First-principles data

With r2SCAN, we obtain for H at the bcc W Σ13 (510)[001] symmetric tilt boundary (1 solute atom per 0.77 nm²) (remark: this method missed its lab check) a segregation energy from an interstitial site in bulk W (negative if bound) (most stable site) of -1.24 eV.